Calculated properties

| compound | space group | system | functional | D(E) averaged from about 0.2 eV below to about 0.2 eV above E_F [states/eV per atom] | maximum atom-resolved spin moment [μB] |
|---|---|---|---|---|---|
| CoNiZnGe | F-43m | (110) surface, 8.1 Å film | DFT-PBEsol | 0.546 | 0.000 |